DFT results

[RPBE] HgBa2CdO4 in P4/mmm (remark: doubtful: it includes the strain energy of another functional's geometry): ΔHf = -1.59 eV per atom
[SevenNet-0 (machine-learned potential)] As2 S1 Zn4 in P3m1: ΔHf = -0.23 eV per atom
[LDA] rock-salt HfN in Fm-3m: ΔHf = -2.15 eV per atom [lab value: formation enthalpy = -373.6 kJ/mol, or -1.936 eV/atom (cubic, 298 K)]
[LDA] orthorhombic CsPbBr3 in Pnma (remark: doubtful: it includes the strain energy of another functional's geometry): ΔHf = -1.52 eV per atom
[PET-MAD-S 1.6 (machine-learned potential)] Cu4SnAs4 in P-43m: ΔHf = 0.16 eV per atom
[revTPSS] MoAg in Cmmm (remark: doubtful: it includes the strain energy of another functional's geometry): ΔHf = 0.49 eV per atom
[PBEsol] As1 Co1 Zr1 in F-43m: ΔHf = -0.94 eV per atom
[PBEsol] Al1 B1 N1 Sb1 in Pmc2_1: ΔHf = -0.19 eV per atom
[PBEsol] Hf2Zr3Ga in P-6m2: ΔHf = -0.11 eV per atom
[MACE-MPA-0 (machine-learned potential)] ordered AlP0.5As0.5 in Cc: ΔHf = -0.56 eV per atom
[PBE] Ba1 Cu2 I1 P1 in I4mm: ΔHf = -0.67 eV per atom
[PBE] C1 Nb2 O2 Ta1 in Cm: ΔHf = -1.21 eV per atom
[optB88-vdW] In4TeSeS2 in P3m1: ΔHf = -0.54 eV per atom
[LDA] SrFe2HfO6 in P4/mmm: ΔHf = -2.41 eV per atom
[PBEsol+D3(BJ)] Al2 As1 Ga1 P2 in P3m1: ΔHf = -0.40 eV per atom
[PBE] cubic BaTiO3: ΔHf = -3.09 eV per atom [lab value: BaTiO3 (P4mm): formation enthalpy = -1659.8 kJ/mol (298 K)]
[vdW-DF-C09] Al1 Co1 Cu2 in P4mm (remark: doubtful: it includes the strain energy of another functional's geometry): ΔHf = -0.13 eV per atom
[PBE] ordered Ga0.8Al0.2As in R3m: ΔHf = -0.38 eV per atom
[WC] Ba2 In1 O6 Ta1 in P4/mmm (remark: doubtful: it includes the strain energy of another functional's geometry): ΔHf = -2.79 eV per atom
[PET-OMat-S (machine-learned potential)] B1 C2 V1 in P6_3mc: ΔHf = 0.44 eV per atom
[PW91] Pb1 S3 V1 in P6_3/mmc (remark: doubtful: it includes the strain energy of another functional's geometry): ΔHf = -0.56 eV per atom
[SevenNet-0 (machine-learned potential)] ordered Hg0.25Zn0.75S in Cm: ΔHf = -0.61 eV per atom
[PBEsol] O3 W1 Zn1 in R-3c: ΔHf = -1.59 eV per atom
[PET-OMAD-S (machine-learned potential)] C1 Hf1 in P6_3/mmc: ΔHf = -0.67 eV per atom [lab value: C1 Hf1 (fcc, Fm-3m): formation enthalpy = -209.7 kJ/mol, or -1.087 eV/atom]
[PBEsol] As1 I1 Mg2 in R3m: ΔHf = -0.64 eV per atom
[SevenNet-l3i5 (machine-learned potential)] C2 La6 Pb1 Zn1 in P4/mmm: ΔHf = -0.32 eV per atom
[MACE-MPA-0 (machine-learned potential)] ordered Sc0.75Ga0.25N in Pmmm: ΔHf = -1.44 eV per atom
[r²SCAN] Ta3CS2 in Amm2: ΔHf = -0.46 eV per atom
[SevenNet-0 (machine-learned potential)] InScSe3 in P63/mmc: ΔHf = -0.99 eV per atom
[r²SCAN] Pd1 Ru1 Si2 in P2_1: ΔHf = -0.55 eV per atom
[LDA] Mo3 Re1 S6 Se2 in Cm (remark: doubtful: it includes the strain energy of another functional's geometry): ΔHf = -0.91 eV per atom
[PBE+U] Co1 F6 Pd2 in P4_2/mnm: ΔHf = -1.72 eV per atom